Calculated properties

compound	symmetry	system	functional	d(Rh–Rh) (most elongated Rh–Rh bond, shear strain γ = 0%) [Å]	d(Rh–Rh) (most elongated Rh–Rh bond, shear strain γ = 1.4%) [Å]	d(Rh–Rh) (most elongated Rh–Rh bond, shear strain γ = 3.5%) [Å]	d(Rh–Rh) (most elongated Rh–Rh bond, shear strain γ = 7%) [Å]	d(Rh–Rh) (most elongated Rh–Rh bond, shear strain γ = 10.5%) [Å]	d(Rh–Rh) (most elongated Rh–Rh bond, shear strain γ = 12.2%) [Å]
Rh	Fm-3m	in shear on (111) along [11-2], other stresses relaxed	r²SCAN	2.687	2.704	2.731	2.778	2.831	2.859